We ran r2SCAN meta-GGA on Li4LaSb3O8 [I4mm] and found that its me* is 0.23 m0. We ran r2SCAN meta-GGA on Sn3PtS7Te [R3m] and found that its cell volume per atom is 24 A^3/atom. When BaCaZn [P21/m] is calculated with PET-OMAD-S (machine-learned potential), the cell volume per atom is 36 A^3/atom. When Co2Pt2NiAl [C2/m] is calculated with r2SCAN meta-GGA, the E_form is -0.3 eV per atom. We ran GGA-PBEsol on the (100) surface of Fe4Co3 [I4/mmm] (7.0 Å film) and found that its E_surf is 3.0 J/m^2. When a sheet of TaMoS4 [Pc] (1 layer) is calculated with rVV10, the workfunction is 6.1 eV. When the neutral Cu vacancy (V_Cu) (10-fold site) in YNi4Cu8 [C2/m] (26-atom supercell) is calculated with r2SCAN+rVV10, the DOS near EF (about ±0.4 eV) is 0.619 states/eV per atom. When a (110)-oriented slab of MnAu8Cu2 (≈8-Å-thick layer with the outermost Au substituted by Hg, indices in the ordered crystal's lattice basis) is calculated with WC, the workfunction is 4.3 eV.